{"compound": "LaRhP", "space_group": "I41md", "system": "Cl_P center, sublattice concentration 1/10", "method": "GGA-PBEsol", "substitution energy E_sub [eV]": 0.72}
{"compound": "ZnN2F2", "space_group": "C2/m", "system": "Ga substituting for Zn, 1 in 7", "method": "r2SCAN+D3(BJ)", "remark": "doubtful", "substitution energy E_sub [eV]": 1.77}
{"compound": "NbSe2", "space_group": "P63/mmc", "system": "As_Nb center (site 1 of 2), sublattice concentration 1/12", "method": "r2SCAN+D3(BJ)", "substitution energy E_sub [eV]": 3.43}
{"compound": "ZrNi8Zn3", "space_group": "P3m1", "system": "Cd_Zn center (next to 12 Ni, 1 Zn and 3 Zr), sublattice concentration 1/9", "method": "GGA-PBEsol", "substitution energy E_sub [eV]": 0.26}